DFT results

- orthorhombic Ga2Al2PN3 (Pmm2, orthorhombic): PET-MAD-S 1.6 (machine-learned potential) frequency of the lowest Γ-point optical mode (negative values denote imaginary frequencies) 134.8 cm-1
- hexagonal CaAgSb (P6_3mc, hexagonal): r2SCAN (remark: without LO-TO splitting) highest phonon wavenumber at q = 0 (without LO–TO splitting) 218 cm-1
- tetragonal Cs2SnCl3Br (I4mm, tetragonal): r2SCAN (remark: without LO-TO splitting) highest phonon wavenumber at q = 0 (without LO–TO splitting) 169 cm-1
- tetragonal LiCo2GaS4 (I-42m, tetragonal): r2SCAN (remark: doubtful) direction-averaged hole mass m_h (harmonic mean) 2.525 m_e
- Mg4Se3Te (Cm), +1% uniaxial strain along [010]: PBEsol (remark: without LO-TO splitting) highest phonon wavenumber at q = 0 (without LO–TO splitting) 301 cm-1
- hexagonal SrNiCuSi (P-6m2, hexagonal): SCAN+rVV10 (remark: doubtful: it includes the strain energy of another functional's geometry) formation energy -0.40 eV atom⁻¹
- MgHgS2 (P3m1): WC formation energy -0.89 eV atom⁻¹
- monoclinic SrCaHg4 (Cm, monoclinic): PET-OMAD-S (machine-learned potential) highest Γ-point phonon frequency of the simulation cell 160.2 cm-1, CaHg2–SrHg2 mixing energy (Imma endmembers as reference) 5.154 meV/atom
- β-CoGa, under 6 GPa: PET-OMAD-S (machine-learned potential) polycrystalline longitudinal sound velocity 5.627 km s⁻¹, transverse sound velocity v_t of the polycrystalline aggregate 2.708 km s⁻¹, θ_D^el 406.3 K
- orthorhombic BeCa2O3 (Imm2, orthorhombic): HISS calculated lowest direct bandgap 5.132 eV
- trigonal InAl3P3Sb (P3m1, trigonal): PBEsol formation energy -0.32 eV atom⁻¹
- trigonal In2B2NSb3 (P3m1, trigonal): PET-OMAD-S (machine-learned potential) formation energy 0.31 eV atom⁻¹